Calculated properties

* SbTeCl (P3m1, No. 156), nanosheet, 3 layers: PBEsol+D3(BJ) (remark: doubtful) ionization energy 6.51 eV
* MgTe (P42/mnm, No. 136), (100)-oriented surface, 15.5 Å film: WC ionization energy 6.10 eV
* Cd2SnO4 (C2/m), (110) surface, 12.5 Å film: mBEEF ionization energy 6.57 eV
* InBN2 (I-42d, No. 122), (110)-oriented surface, 9.5 Å film: LAK ionization energy 5.15 eV
* ordered In0.8Al0.2P (I-4m2, No. 119), (100)-oriented surface, 8.2 Å film: hybrid DFT (HSE06) ionization energy 5.72 eV
* Al5P2As2Sb (Cm, No. 8), (010)-oriented surface, 4.0 Å film: BEEF-vdW ionization energy 5.85 eV
* AlAsSiS, gallium dopant on an aluminum site in a sheet, 1 in 12: DFT (r2SCAN) (remark: doubtful) ionization energy 6.03 eV
* Al4InAsSb4 (R3m, No. 160), (11-20)-oriented surface, 6.5 Å film: MS1 ionization energy 5.13 eV
* SnGe (P63mc), (10-10) surface, 11.2 Å film, hydrogen-capped: DFT (r2SCAN) ionization energy 4.51 eV
* ordered Mg0.25Zn0.75O (I4/mmm, No. 139), (100)-oriented surface, 6.4 Å film: hybrid DFT (HSE06) ionization energy 5.60 eV
* VTiO4, film, in (110) orientation,, about 14 Å thick ({112} on the underlying tetragonal axes): hybrid DFT (HSE06) ionization energy 5.68 eV
* ordered GaTe0.5Se0.5 (P3m1, No. 156), nanosheet, 2 layers: PBE0@PBE (remark: doubtful) ionization energy 5.55 eV